1. BaAg2O2 (I41/amd, #141): SevenNet-0 (machine-learned potential) formation enthalpy -1.18 eV/atom
2. MgIn8 (I4/mmm, #139), (001) facet, t_film = 4.9 Å: r2SCAN DOS within ~0.2 eV of EF 0.628 states/eV per atom
3. SrRuSi3 (I4mm, #107), arsenic incorporated on the silicon sublattice (4-fold site), 1 out of 27: PBEsol DOS within ~0.4 eV of EF 0.488 states/eV per atom
4. ramsdellite TiO2 (Pnma), H substituting for O (site 2 of 2), 1 in 16: PBEsol+DMFT largest paramagnetic-state d-shell local moment at long times 0.048 Bohr magnetons, maximum short-time (τ = 0) d-shell moment 1.131 Bohr magnetons
5. Ba2Sr7 (P-3m1, #164): PBEsol volume per atom 52.7 Å3/atom
6. VPdAg (C2/c, #15): HSE06 DOS within ~0.4 eV of EF 0.530 states/eV per atom
7. AsNbO4 (P-1, #2), tin incorporated on the arsenic sublattice, 1 out of 6: r2SCAN (remark: doubtful: it includes the strain energy of another functional's geometry) substitution energy 0.71 eV
8. Ti3Pt2Zn (Pmma), Hf substituting for Ti (next to 4 Pt, 4 Ti and 4 Zn), 1 in 12: HISS (remark: doubtful) cell spin magnetic moment 9.432 Bohr magnetons, max. atomic spin moment ms 0.934 Bohr magnetons